Computed values

Task: estimate the r2SCAN meta-GGA result for CeO2 (Fm-3m, No. 225) (fluorite structure, uniaxial tension along [100], all other stress components relaxed) (remark: run without spin, though a magnetic state lies lower at the highest stress).
Answer: length of the most stretched O–O bond at 0% tensile strain 2.720 Å, length of the most stretched O–O bond at 1% tensile strain 2.747 Å, length of the most stretched O–O bond at 2.5% tensile strain 2.788 Å and length of the most stretched O–O bond at 5% tensile strain 2.856 Å